First-principles data

- amorphous ternary oxide containing gallium and zinc in a mole ratio of 1 to 5, Zn atom (bonded to 4 O at 1.92 to 2.05 Å) (the lower in coupling of 2 such), sample 6, generated by quenching, no defect introduced: HSE06 on r2SCAN geometries (remark: such values missed their lab check; a learned potential made the glass) C_Q(⁶⁷Zn) 13.1 MHz
- amorphous ternary oxide containing indium and zinc in a mole ratio of 1 to 5, Zn atom (bonded to 4 O; 3.73 Å from the defect) at an O vacancy holding one H (charge +1; as H on metal; the missing O was bonded to 1 In and 3 Zn; nearest metals In at 2.0 Å, Zn at 2.1 Å, Zn at 2.3 Å, Zn at 3.1 Å and Zn at 3.2 Å): r2SCAN (remark: such values missed their lab check; a learned potential made the glass) C_Q(⁶⁷Zn) 18.4 MHz, asymmetry parameter η of the electric field gradient tensor 0.75